At the PBEsol+D3(BJ) level, BGa2P3 [P3m1] shows a harmonic average of the effective mass of holes over crystal directions of 0.237 m_e.
According to GAM, Sr4MgTe5 [R-3m] has a harmonic average of the effective mass of holes over crystal directions of 0.399 m_e.
According to LDA, Cu3InRh2O6 [C2/m] (remark: doubtful) has a harmonic average of the effective mass of holes over crystal directions of 2.031 m_e.
According to PBEsol, Ga2MgS4 [P-42m] (remark: doubtful) has a harmonic average of the effective mass of holes over crystal directions of 1.027 m_e.
At the MS-PBEl level, CaPbTe2 [P4/mmm] shows a harmonic average of the effective mass of holes over crystal directions of 0.122 m_e.
According to r2SCAN, AlGa4InNP5 [Cm] has a harmonic average of the effective mass of holes over crystal directions of 0.241 m_e, a largest normal-mode wavenumber at the simulation cell's Brillouin-zone center of 556.2 1/cm and a mixing energy relative to In5AlNP5 and Ga5AlNP5 in the Cm structure of -42.15 meV atom⁻¹.
At the LDA level, Al2BGaN4 [I-4] shows a harmonic average of the effective mass of holes over crystal directions of 0.627 m_e.
According to LDA, ordered NaCl0.5I0.5 [I-42d] has a harmonic average of the effective mass of holes over crystal directions of 6.146 m_e.
At the r2SCAN+D4 level, ordered Al1.5Ga2.5CO4 [P1] (remark: doubtful) shows a harmonic average of the effective mass of holes over crystal directions of 6.740 m_e.
At the r2SCAN level, ordered Mg0.5Zn0.5Se [P3m1] shows a harmonic average of the effective mass of holes over crystal directions of 0.425 m_e and an energy difference ΔE with respect to the P-4m2 phase of 2.44 meV atom⁻¹.
At the PBEsol level, O3RbTa [R-3] shows a harmonic average of the effective mass of holes over crystal directions of 1.667 m_e, a Hill shear modulus of 33.78 GPa, a Hill Young's modulus EH of 88.01 GPa, a C11 of 191.3 GPa and a C12 of 98.34 GPa.
According to PBEsol, Mg3Hg2Se3Te2 [Cm] has a harmonic average of the effective mass of holes over crystal directions of 0.408 m_e.
At the mBJ level, CuF2K [I-42d] shows a harmonic average of the effective mass of holes over crystal directions of 8.617 m_e.
According to HISS, H3LiZn [R-3c] has a harmonic average of the effective mass of holes over crystal directions of 2.288 m_e, a Hill shear modulus of 18.83 GPa, a Hill Young's modulus EH of 45.82 GPa, a largest normal-mode wavenumber at the simulation cell's Brillouin-zone center of 1719 1/cm, a νH of 0.217 and a vL (polycrystal) of 4.477 km s⁻¹.
According to LDA, Ca2CuInS4 [I-42m] (remark: doubtful) has a harmonic average of the effective mass of holes over crystal directions of 2.821 m_e.
At the GLLB-SC level, CdSeTe5Zn5 [Cm] shows a harmonic average of the effective mass of holes over crystal directions of 0.243 m_e.